Simulation summary

compound  space group  method  E_form [eV per atom]
Ac2ZrTiO6  P21/c  r2SCAN  -3.49
YCo2Ga3  P6/mmm  r2SCAN  -0.41
AlCO3F  P-62c  HSE06  -2.38
Li2Fe4GeAs3  P4mm  r2SCAN  -0.16